Pd(BF4)F in No. 63
functional: hybrid DFT (HSE06)
band gap by HSE06: 3.94 eV

Na2MgSn in No. 216
functional: DFT (r2SCAN)
formation energy: -0.25 eV/atom

NaHF2 in No. 166
functional: DFT (r2SCAN)
calculated band gap: 7.82 eV

Cr2CoAl2Si4 in No. 139
functional: DFT (r2SCAN)
formation energy: -0.27 eV/atom